When the (11-20) surface of Bh-ordered PtCo (8.0 Å film) is calculated with GGA-PBEsol, the surface energy is 2.49 J/m².